compound; system; method; smallest Cl–Ta–N bond angle [°]; largest angle subtended at Ta by Cl and N [°]; θ_N-Ta-N [°]
gaseous TaCl4(Me-amd)⁻; doublet, anion of: tetrachloro(N,N'-dimethylacetamidinato)tantalum; ωB97X-D3(BJ); 87; 150; 60